Ca<sub>3</sub>GaN<sub>3</sub> (P6<sub>3</sub>/m) by r2SCAN => mean electron mass 0.27 m_e